Simulation summary

We ran LAK with a full core hole on r2SCAN geometries on a random O atom in a-In–Ga–Zn–O with cation ratio In:Ga:Zn = 1:1:4 (free of defects) (remark: such values missed their lab check; a learned potential made the glass) and found that its 1-standard-deviation spread in the center of gravity of the O K-edge absorption spectrum over 32 sites is 0.29 eV, its O K-edge XANES centroid over 528–548 eV, mean of the 6 sites coordinated to 1 Ga and 2 Zn, with 1 eV broadening and energies calibrated to the measured ZnO peak is 538.59 eV, its O K-edge XANES centroid over 528–548 eV, mean of the 4 sites coordinated to 1 Ga and 3 Zn, with 1 eV broadening and energies calibrated to the measured ZnO peak is 538.75 eV, its mean O K-edge centroid energy for O bonded to 1 In, 1 Ga and 1 Zn (4 sites, 528–548 eV window, 1 eV broadening, calibrated against the experimental ZnO peak) is 538.47 eV, its O K-edge XANES centroid over 528–548 eV, mean of the 4 sites coordinated to 1 In and 3 Zn, with 1 eV broadening and energies calibrated to the measured ZnO peak is 538.55 eV and its O K-edge XAS centroid (528–548 eV, 1 eV broadening, calibrated to the measured ZnO peak, averaged over the 4 O sites bonded to 4 Zn) is 538.64 eV.